At the r²SCAN level, Ca5FGe3 (space group I4/mcm) shows an energy of formation of -1.33 eV/atom.
At the rev-vdW-DF2 level, WRu4Ga3 (space group R-3m) shows a net moment of 0.00 μB/atom.
According to spin-polarised G0W0 from HSE06 (with r²SCAN+U's spin-orbit coupling added), In3O6V (space group R-3) (start: HSE06) has a band gap by G0W0 from HSE06 with spin-orbit coupling of 1.93 eV, a splitting of the conduction edge between the spins by G0W0 from HSE06 with spin-orbit coupling of 0.09 eV and a margin from the conduction edge up to the lowest empty d level by G0W0 from HSE06 with spin-orbit coupling of 1.39 eV.
At the phonons alone in r²SCAN, at 300 K level, N4Sc5 (space group I4/m) (spin-orbit: if heavy) shows a phonon-limited resistivity at 300 K of 22.09 μΩ cm and a mean free path of electrons at 300 K in r2SCAN, with any correction for spin-orbit coupling of 12.5 nm.
According to r²SCAN, MgZr3(1 0 0) (space group Pm-3n) has a surface energy of 1.61 J/m2.
At the r²SCAN level, Hf2NZr(21-30) (space group P63/mmc) shows a surface energy of 1.98 J/m2.
According to r²SCAN+U+rVV10, ilmenite-type CuO3V (space group R-3) has a net moment of 0.00 μB/atom.
According to r²SCAN+D4, La3Pt4 (space group R-3) has a ratio of the second-greatest to the greatest of the three principal plasma energies of 0.67 and a share of sunlight that a flat surface absorbs of 47 %.